Computed values

According to HSE06+SOC, the In dopant occupying void site 3, surrounded by 4 Ti, 3 Ge and 3 Si atoms, in the film of amorphous-Ti0.50(Si,Ge)0.50-on-Si0.5Ge0.5 contact sample 17 has a segregation energy from the bulk of -1.96 eV and a shift of the electron barrier of -0.0195 eV.
According to r2SCAN (VASP, relaxed), substitutional Al on Si site 1 (1 Ti and 4 Si neighbors) in layer 2 of the a-Ti0.50Si0.50/Si interface (sample 11) has a segregation energy from the bulk of -1.21 eV, a shift of the electron barrier of 0.0642 eV and a volume added by the dopant of -0.386 Å³.
According to r2SCAN (VASP, relaxed, k points: 4, spin orbit: False), In for Si in plane 5 (site 1, with 4 Si as neighbours) at a contact of amorphous Ni0.50Si0.50 on Si, sample 4 has a segregation energy from the bulk of -0.156 eV, a shift of the electron barrier of -0.0977 eV and a volume added by the dopant of 9.25 Å³.
At the PET-MAD (a learned potential, unrelaxed) level, P for Si in plane 3 (site 1, with 4 Si as neighbours) at a contact of amorphous Ti0.33Si0.67 on Si, sample 1 shows a segregation energy from the bulk of -0.2 eV.
According to r2SCAN (VASP, relaxed, force limit: 0.01), substitutional Ga on Si site 1 (1 Ge and 3 Si neighbors) in layer 1 of the a-Ti0.33(Si,Ge)0.67/Si0.5Ge0.5 interface (sample 3) has a segregation energy from the bulk of -0.26 eV, a shift of the electron barrier of 0.357 eV and a volume added by the dopant of 0.930 Å³.
According to HSE06+SOC, silicon contacted by amorphous Ti0.50Si0.50 (sample 10) with In in place of Si at site 1 of plane 5 (4 neighboring Si atoms) has a segregation energy from the bulk of -0.487 eV and a shift of the electron barrier of 1.00 eV.
According to HSE06+SOC, substitutional Se on Si site 4 (3 Ti and 2 Si neighbours) in plane 1 of the a-Ti0.50Si0.50/Si contact (wide sample 4) has a segregation energy from the bulk of -2.63 eV and a shift of the electron barrier of 0.0575 eV.
According to r2SCAN (VASP, relaxed), P for Ge in plane 4 (site 3, with 1 Ge and 3 Si as neighbours) at a contact of amorphous Ti0.50(Si,Ge)0.50 on Si0.5Ge0.5, sample 6 has a segregation energy from the bulk of -0.559 eV, a shift of the electron barrier of -0.567 eV and a volume added by the dopant of -3.02 Å³.
At the r2SCAN (VASP, relaxed) level, silicon contacted by amorphous Ti0.50Si0.50 (sample 14) with As in place of Si at site 4 of plane 4 (4 neighboring Si atoms) shows a segregation energy from the bulk of -0.299 eV, a shift of the electron barrier of -0.455 eV and a volume added by the dopant of 3.57 Å³.
At the r2SCAN (VASP, relaxed) level, Ga for Ge in plane 3 (site 1, with 4 Ge as neighbours) at a contact of amorphous Ti0.50Ge0.50 on Ge, sample 2 shows a segregation energy from the bulk of 0.00790 eV, a shift of the electron barrier of 0.298 eV and a volume added by the dopant of -3.66 Å³.
According to r2SCAN (VASP, relaxed, spin orbit: False), silicon contacted by amorphous Ti0.50Si0.50 (sample 14) with Sb in place of Si at site 4 of plane 3 (4 neighboring Si atoms) has a segregation energy from the bulk of -0.726 eV, a shift of the electron barrier of -0.09 eV and a volume added by the dopant of 10.0 Å³.
According to r2SCAN (VASP, relaxed), B substituting for Ge in plane 1 at the interface of amorphous Ti0.62(Si,Ge)0.38 on Si0.5Ge0.5 (site 4, with 5 Ti, 1 Ge and 1 Si neighbors, sample 4) has a segregation energy from the bulk of -0.312 eV, a shift of the electron barrier of 0.0911 eV and a volume added by the dopant of -8.67 Å³.
According to HSE06+SOC, substitutional Sb on Si site 1 (2 Ge and 2 Si neighbors) in layer 1 of the a-Ti0.50(Si,Ge)0.50/Si0.5Ge0.5 interface (sample 11) has a segregation energy from the bulk of -1.10 eV and a shift of the electron barrier of -0.530 eV.
According to PET-MAD (a learned potential, unrelaxed), As for Si in plane 1 (site 1, with 2 Ti and 3 Si as neighbours) at a contact of amorphous Ti0.50(Si,Ge)0.50 on Si0.5Ge0.5, sample 16 has a segregation energy from the bulk of -0.584 eV.
According to PET-MAD (a learned potential, unrelaxed), silicon contacted by amorphous Ti0.33Si0.67 (sample 3) with B in place of Si at site 2 of plane 3 (4 neighboring Si atoms) has a segregation energy from the bulk of -0.000307 eV.
At the PET-MAD (a learned potential, unrelaxed) level, Sn for Si in the film (site 15, with 7 Ti and 1 Si as neighbours) at a contact of amorphous Ti0.62Si0.38 on Si, sample 1 shows a segregation energy from the bulk of 0.964 eV.
At the r2SCAN (VASP, relaxed) level, substitutional Ga on Si site 1 (2 Ge and 2 Si neighbors) in layer 3 of the a-Ni0.50(Si,Ge)0.50/Si0.5Ge0.5 interface (sample 1) shows a segregation energy from the bulk of -0.201 eV, a shift of the electron barrier of 0.438 eV and a volume added by the dopant of 0.723 Å³.
According to HSE06+SOC, germanium contacted by amorphous Ti0.50Ge0.50 (sample 1) with B in place of Ge at site 2 of plane 2 (4 neighboring Ge atoms) has a segregation energy from the bulk of -0.0176 eV and a shift of the electron barrier of 0.206 eV.
At the r2SCAN (VASP, relaxed, force limit: 0.01) level, the Sn-for-Ge substitution at plane 2, site 5 (3 Ge + 1 Si coordination) in wide sample 9 of the a-Ti0.50(Si,Ge)0.50-on-Si0.5Ge0.5 contact shows a segregation energy from the bulk of -0.506 eV, a shift of the electron barrier of -0.0608 eV and a volume added by the dopant of -2.73 Å³.
At the r2SCAN (our DFT code, on VASP's structure, k points: 4) level, Ga for Si in the film (site 8, with 7 Ti and 2 Si as neighbours) at a contact of amorphous Ti0.50Si0.50 on Si, sample 15 shows a segregation energy from the bulk of -0.414 eV and a shift of the electron barrier of -0.0202 eV.
At the HSE06+SOC level, Se for Si in plane 1 (site 1, with 4 Si as neighbours) at a contact of amorphous Pt0.50Si0.50 on Si, sample 1 shows a segregation energy from the bulk of -1.68 eV and a shift of the electron barrier of -0.558 eV.
According to PET-MAD (a learned potential, unrelaxed), silicon contacted by amorphous Ti0.50Si0.50 (sample 17) with C in place of Si at site 1 of plane 5 (4 neighboring Si atoms) has a segregation energy from the bulk of -0.154 eV.
According to PET-MAD (a learned potential, unrelaxed), S for Ge in plane 1 (site 3, with 1 Ti, 2 Ge and 1 Si as neighbours) at a contact of amorphous Ti0.33(Si,Ge)0.67 on Si0.5Ge0.5, sample 2 has a segregation energy from the bulk of -1.08 eV.
At the HSE06+SOC level, silicon contacted by amorphous Co0.50Si0.50 (sample 3) with P in place of Si at site 1 of plane 4 (4 neighboring Si atoms) shows a segregation energy from the bulk of -0.878 eV and a shift of the electron barrier of -0.981 eV.
According to HSE06+SOC, Se for Si in plane 3 (site 2, with 1 Ge and 3 Si as neighbours) at a contact of amorphous Ti0.50(Si,Ge)0.50 on Si0.5Ge0.5, sample 13 has a segregation energy from the bulk of -1.78 eV and a shift of the electron barrier of -0.640 eV.
According to r2SCAN (VASP, relaxed, spin orbit: False), silicon contacted by amorphous Pt0.50Si0.50 (sample 3) with In in place of Si at site 1 of plane 2 (4 neighboring Si atoms) has a segregation energy from the bulk of -0.312 eV, a shift of the electron barrier of -0.00497 eV and a volume added by the dopant of 4.11 Å³.
At the HSE06+SOC level, substitutional Al on Si site 2 (2 Ge and 2 Si neighbors) in layer 2 of the a-Ti0.50(Si,Ge)0.50/Si0.5Ge0.5 interface (sample 5) shows a segregation energy from the bulk of -0.289 eV and a shift of the electron barrier of 0.554 eV.
According to r2SCAN (VASP, unrelaxed), silicon contacted by amorphous Ni0.50Si0.50 (sample 3) with Se in place of Si at site 1 of plane 1 (4 neighboring Si atoms) has a segregation energy from the bulk of -1.40 eV and a shift of the electron barrier of -0.789 eV.
According to PET-MAD (a learned potential, unrelaxed), substitutional S on Si site 4 (2 Ti and 4 Si neighbors) in layer 2 of the a-Ti0.50Si0.50/Si interface (sample 6) has a segregation energy from the bulk of -0.263 eV.
At the HSE06+SOC level, wide sample 6 of the C-doped a-Ti0.50(Si,Ge)0.50/Si0.5Ge0.5 contact stack (dopant on Ge site 24 of the film, coordination shell of 7 Ti) shows a segregation energy from the bulk of -0.568 eV and a shift of the electron barrier of -0.0733 eV.
According to PET-MAD (a learned potential, unrelaxed), substitutional C on Si site 3 (1 Hf and 4 Si neighbors) in layer 1 of the a-Hf0.50Si0.50/Si interface (sample 4) has a segregation energy from the bulk of 0.297 eV.
At the r2SCAN (VASP, relaxed) level, silicon contacted by amorphous Co0.50Si0.50 (sample 2) with As in place of Si at site 1 of plane 3 (4 neighboring Si atoms) shows a segregation energy from the bulk of -0.813 eV, a shift of the electron barrier of -0.589 eV and a volume added by the dopant of 1.94 Å³.